Simulation summary

rock salt lithium hydride(110) surface, slab thickness = 14.1 Å by PET-OMat-S (machine-learned potential) => surface energy γ 0.73 J/m²